Simulation summary

- Ba2MoO4 (barium molybdenum oxide) (I4/mmm), neutral O vacancy (V(O)) (next to 2 Mo), 35-atom supercell, referenced to the pure elements: BLYP (remark: doubtful: it includes the strain energy of another functional's geometry) formation energy 5.7 eV
- LaNi2SnP (lanthanum nickel tin phosphide) (P4/nmm), (100) facet, 8.5 Å slab: HSE06 density of states within about 0.2 eV of the Fermi level 0.512 states/eV per atom
- CaLa2InO (calcium lanthanum indium oxide) (P2/m), In-site Al (Al(In)), sublattice concentration 1/6: HSE06 density of states within about 0.4 eV of the Fermi level 0.418 states/eV per atom
- Sn3AsTe2 (I4/mmm): r²SCAN lattice constant a 4.330 Å, lattice constant c 18.76 Å, density 6.481 g/cm³, mean distance to the nearest neighbour 2.946 Å, shortest distance between two atoms 2.818 Å
- NiNbGe2 (P4/nmm), neutral Ge vacancy (4-fold site), 32-atom cell: PBEsol (remark: doubtful) net spin moment of the cell 0.000 μB
- Au-Cu-Zn compound Au4Cu5Zn, (100) thin film, around 13 Å in thickness, indices relative to the ordered structure's axes, outermost Au exchanged for Ag: PBEsol calculated band gap 0.0 eV
- hexagonal Ti3Sn, Sn-site Li (Li(Sn)), sublattice concentration 1/6: HSE06 density of states within about 0.4 eV of the Fermi level 0.665 states/eV per atom
- MgZn4O5 (Immm): rigid-ion Morse (force field) (remark: without LO-TO splitting) highest zone-center phonon frequency 670 cm-1
- LiLa2O3H (Immm), Zr substituting for La, 5.56% Zr: r²SCAN calculated widest gap near the Fermi level 2.256 eV, calculated gap between filled and empty levels 0.000 eV
- Ba3Ti2InO9 (P-3m1), neutral B interstitial, 30-atom cell: HSE06 density of states within about 0.4 eV of the Fermi level 0.000 states/eV per atom, net spin moment of the cell 1 μB, largest spin moment on one atom 0.511 μB
- indium sulfide (In2S3) (R-3c), In-site Cr (Cr(In)), sublattice concentration 1/12: PBEsol net spin moment of the cell 2.997 μB, largest spin moment on one atom 2.755 μB
- Fr2Se3 (francium selenide) (Cmc21), (110) facet, 6.5 Å slab: r²SCAN surface energy 0.1 J/m2